Computed values

Zr27AsTe26 (P-6m2) / r2SCAN / net magnetic moment μ 0.00 Bohr magnetons per atom